| compound | symmetry | measured | method | result |
|---|---|---|---|---|
| Sr₂CuF₆ | P2₁, No. 4 | - | r2SCAN | largest atom-resolved magnetic moment 0.75 μB; Js 0.00 T; energy change from FM to the most stable non-FM ordering -9 meV per magnetic atom |
| KCrCl₂ | C2/m, No. 12 | - | r²SCAN+rVV10 | largest atom-resolved magnetic moment 3.77 μB; Js 0.00 T; energy change from FM to the most stable non-FM ordering -83 meV per magnetic atom |
| FeF₄ | Cmmm, No. 65 | - | r2SCAN | largest atom-resolved magnetic moment 3.04 μB; Js 0.71 T; energy change from FM to the most stable non-FM ordering 0.0 meV per magnetic atom |
| WMnB | P4/m, No. 83 | - | r2SCAN | largest atom-resolved magnetic moment 2.61 μB; Js 0.00 T; absolute value of the spin polarization at EF 0.0 %; energy change from FM to the most stable non-FM ordering -32 meV per magnetic atom |
| Mn2RuGa | F-43m | Mn2RuGa (C1b, F-43m): saturation magnetisation = 0.093 T (film on MgO) | r2SCAN | largest atom-resolved magnetic moment 3.69 μB; Js 0.00 T; absolute value of the spin polarization at EF 0.0 %; energy change from FM to the most stable non-FM ordering -166 meV per magnetic atom |
| V2Os3Si | I4/mmm | - | r2SCAN | largest atom-resolved magnetic moment 0.75 μB; Js 0.00 T; absolute value of the spin polarization at EF 0.0 % |
| CaN2 | I4/mmm | - | r²SCANh | largest atom-resolved magnetic moment 0.29 μB; Js 0.00 T |
| Cs₅GdS₄ | C2/c, No. 15 | - | PBE | largest atom-resolved magnetic moment 6.90 μB; Js 0.18 T; energy change from FM to the most stable non-FM ordering 0.0 meV per magnetic atom |
| LiMnS₂ | I4₁/amd, No. 141 | - | r²SCAN+rVV10 | largest atom-resolved magnetic moment 3.61 μB; Js 0.00 T; energy change from FM to the most stable non-FM ordering -61.4 meV per magnetic atom |
| FeOsO4 | I41md | - | r²SCANh | largest atom-resolved magnetic moment 3.90 μB; Js 0.00 T; energy change from FM to the most stable non-FM ordering -87 meV per magnetic atom |
| Ba₂FeOsO₆ | Fm3̄m, No. 225 | - | r²SCAN+U | largest atom-resolved magnetic moment 3.96 μB; Js 0.00 T; energy change from FM to the most stable non-FM ordering -118.4 meV per magnetic atom |
| CuMn₂F₆ | P2/c, No. 13 | - | r²SCAN+U | largest atom-resolved magnetic moment 4.24 μB; Js 0.89 T; energy change from FM to the most stable non-FM ordering -34 meV per magnetic atom |